DFT results

| compound | space group | system | theory | remark | result |
|---|---|---|---|---|---|
| LiFeO2 | P63mc | +0.75% biaxial strain in the (0001) plane | rigid-ion Morse (force field) | not the ground state | volume per atom 9 A^3/atom |
| ScGaO3 | R32 | on the lattice of ScAlO3 | LDA | doubtful | reciprocal of the direction-averaged inverse hole effective mass 2.422 mₑ |